ScNi2P2 (#139), (100)-oriented surface, t_film = 3.7 Å; mTASK; work function: 3.62 eV
La3GdCd12 (#187); MACE-MPA-0 (machine-learned potential); ω_max(Γ) of the simulation cell: 125.9 1/cm; E_mix (ref. GdCd3 and LaCd3, both P63/mmc): 3.793 meV per atom
Nb3Te5 (P1), neutral Te vacancy (site 8 of 10), 32-atom cell, Te-rich; r2SCAN-L (remark: doubtful: it includes the strain energy of another functional's geometry); formation energy: 3.45 eV
La2YIn3Te6 (C2/m), neutral Te interstitial, 36-atom cell, from the pure elements; DFT-LDA (remark: doubtful: it includes the strain energy of another functional's geometry); formation energy: 0.54 eV
CdHg3Te4 (#115), neutral tellurium vacancy (V_Te) (next to 4 Hg), 32-atom supercell, elemental reference states; HSE (remark: doubtful: it includes the strain energy of another functional's geometry); formation energy: 2.00 eV
MgHg2Zn2Te5 (I-4m2); rVV10; calculated energy gap between occupied and unoccupied states: 0.178 eV
SrSn2Se3 (#164); OFR2; effective mass of electrons: 0.19 m₀
MnCo5 (#123), (110)-oriented surface, t_film = 5.2 Å; r²SCAN; calculated energy gap: 0.00 eV
MgInAlO4 (#8), silicon on the aluminum site (Si_Al) (4-fold site), 1 of 4 replaced; MVS (remark: doubtful); net spin magnetic moment per cell: 0.121 μB; maximum site-projected spin moment: 0.028 μB
CoCuAl12 (#65); PET-OMat-S (machine-learned potential); Hill-averaged shear modulus GH: 25.65 GPa; Young's modulus (Voigt–Reuss–Hill average): 70.13 GPa; ω_max(Γ) of the simulation cell: 325.6 1/cm; E_mix (ref. CuAl6 and CoAl6, both I4/mmm): 8.497 meV per atom; Poisson's ratio (Voigt–Reuss–Hill average): 0.367; longitudinal sound velocity vl (polycrystalline): 5.931 km s⁻¹
RuPd7Pt (#44); r²SCAN; spin polarisation near the Fermi level: -14.98 %
Sn3Ge5Se3Te5 (#6), neutral tellurium vacancy (V_Te) (site 5 of 5), 32-atom supercell, elemental reference states; PET-OMAD-S (machine-learned potential); formation energy: 1.23 eV
NbVO5 (#129); HSE; volume per atom: 13.4 Å³/atom
Ti2V2AlN3 (#194), oxygen on the nitrogen site (O_N) (next to 6 Ti), doped with 5.56% oxygen; HSE; electronic density of states near the Fermi level (within about 0.4 eV): 0.379 states/eV per atom
Sr2TeBr2 (R-3m), neutral Br-on-Te antisite, 35-atom cell; HSE06+D3(BJ); calculated largest energy gap near the Fermi level: 3.648 eV; calculated energy gap between occupied and unoccupied states: 0.000 eV
Zr2PtGeSi (#12); r²SCAN; avg. distance from Pt to its 4 NNs: 2.483 Å